Calculations on YZn2 (space group Imma) with r2SCAN yield a phonon-limited resistivity along the most conductive direction at 300 K of 24.55 μΩ·cm, an electrical resistivity anisotropy ratio (max/min) of 1.53, a r2SCAN electron-phonon resistivity at 77 K in the Ziman approximation of 5.86 μΩ·cm, a temperature coefficient of the phonon-limited resistivity at 300 K in r2SCAN of 0.351 % per K, a Drude mean free time of electrons at 300 K from the r2SCAN functional of 9.0 fs and an intraband plasma energy at the r2SCAN level of 4.13 eV.

With PBEsol, we obtain for tetragonal Sr2AgO2I2 (space group I4/mmm) a phonon-limited resistivity along the most conductive direction at 300 K of 32.69 μΩ·cm, an electrical resistivity anisotropy ratio (max/min) of 166.78, a phonon-limited electrical resistivity at 77 K from the Ziman formula of 4.39 μΩ·cm, a phonon-limited temperature coefficient of resistivity α (300 K) of 0.45 % per K, a Drude transport lifetime τ_tr at T = 300 K of 19.1 fs and a plasma frequency (PBEsol) of 2.29 eV.

Calculations on trigonal LaMgSiAs (space group P-3m1) with PBEsol yield a phonon-limited resistivity along the most conductive direction at 300 K of 23.65 μΩ·cm, an electrical resistivity anisotropy ratio (max/min) of 9.38, a phonon-limited electrical resistivity at 77 K from the Ziman formula of 3.93 μΩ·cm, a phonon-limited temperature coefficient of resistivity α (300 K) of 0.39 % per K, a Drude transport lifetime τ_tr at T = 300 K of 12.4 fs and a plasma frequency (PBEsol) of 3.42 eV.

With PBEsol, we obtain for orthorhombic LiBaSn2 (space group Cmcm) a phonon-limited resistivity along the most conductive direction at 300 K of 52.95 μΩ·cm, an electrical resistivity anisotropy ratio (max/min) of 6.81, a phonon-limited electrical resistivity at 77 K from the Ziman formula of 18.32 μΩ·cm, a phonon-limited temperature coefficient of resistivity α (300 K) of 0.34 % per K, a Drude transport lifetime τ_tr at T = 300 K of 3.6 fs and a plasma frequency (PBEsol) of 4.15 eV.